Computed values

With GGA-PBE, we obtain for hexagonal IrLi [P-6m2, No. 187] (+6.75% shear strain between [0001] and [11-20]) (remark: doubtful) a ⟨vF⟩ of 4.811 10⁵ m/s. Calculations on hexagonal CdZn2 [P6/mmm, No. 191] with revPBE (remark: doubtful) yield a ⟨vF⟩ of 12.93 10⁵ m/s. Calculations on L11 CuNi with GGA-PBE yield a ⟨vF⟩ of 3.424 10⁵ m/s and an E − E(P-6m2) of -14.01 meV/atom. With GGA-PBEsol, we obtain for cubic CoFe [Pm-3m, No. 221] (+3% uniaxial strain along [111], other dimensions held) (remark: doubtful) a ⟨vF⟩ of 3.356 10⁵ m/s.